Simulation summary

We ran r2SCAN on the 60 Zn atoms in indium zinc oxide (amorphous, 1 In per 5 Zn) (quenched sample no. 4, free of defects) (remark: not checked against measurements; a learned potential made the glass) and found that its initial-state Zn 1s core-level shift (CLS) from the mean binding energy of all Zn sites, averaged over the 50 with 4 O nearest neighbours is 0.02 eV and its initial-state Zn 1s core-level shift (CLS) from the mean binding energy of all Zn sites, averaged over the 9 with 5 O nearest neighbours is -0.23 eV.